Simulation summary

With DFT (r2SCAN), we obtain for monoclinic Ti2Sn6Ge2O5 in P2_1, monoclinic a shear modulus of 35 GPa and a Young's modulus of 86 GPa.
With r²SCAN+rVV10, we obtain for rhombohedral RbGeH3 (germylrubidium) in R3m, rhombohedral a shear modulus of 4 GPa and a Young's modulus of 12 GPa.
With r²SCAN+rVV10, we obtain for tetragonal ScMgAl2 in I4/mmm, tetragonal a shear modulus of 53 GPa and a Young's modulus of 129 GPa.
Calculations on LiVMo2Se6 in P63/mcm with DFT (r2SCAN) yield a shear modulus of 29 GPa and a Young's modulus of 72 GPa.
Calculations on tetragonal BaGa2Te4 in P4/nbm, tetragonal with r²SCAN+rVV10 yield a shear modulus of 15 GPa and a Young's modulus of 38 GPa.
Calculations on orthorhombic AlSbO4 (aluminum antimonate) in Cmm2, orthorhombic with DFT (r2SCAN) yield a shear modulus of 130 GPa and a Young's modulus of 327 GPa.
With r²SCAN+rVV10, we obtain for orthorhombic W2IrB2 in Immm, orthorhombic a shear modulus of 182 GPa and a Young's modulus of 468 GPa.
With DFT (PBEsol), we obtain for trigonal CoGa4N5 in P3m1, trigonal a shear modulus of 96 GPa and a Young's modulus of 248 GPa.
With DFT (r2SCAN), we obtain for ZnGa2SnP4 in I-4 a shear modulus of 50 GPa and a Young's modulus of 125 GPa.
Calculations on monoclinic ordered Na2Sn0.5Ge0.5BrCl3 in Cm, monoclinic with r²SCAN+rVV10 yield a shear modulus of 10 GPa and a Young's modulus of 27 GPa.
With r²SCAN+rVV10, we obtain for Li3SrTa4O12 in Im-3 a shear modulus of 116 GPa and a Young's modulus of 277 GPa.
Calculations on orthorhombic RhSbO4 in Cmmm, orthorhombic with DFT (r2SCAN) yield a shear modulus of 99 GPa and a Young's modulus of 260 GPa.
Calculations on monoclinic MoReGe3As in Cm, monoclinic with DFT (r2SCAN) yield a shear modulus of 104 GPa and a Young's modulus of 256 GPa.
With DFT (r2SCAN), we obtain for hexagonal ScS (scandium monosulfide) in P6_3/mmc, hexagonal a shear modulus of 62 GPa and a Young's modulus of 156 GPa.
Calculations on AcBi2 in P-1 with r²SCAN+rVV10 yield a shear modulus of 21 GPa and a Young's modulus of 55 GPa.
With DFT (r2SCAN), we obtain for ZrTiB4 in P6/mmm a shear modulus of 251 GPa and a Young's modulus of 564 GPa.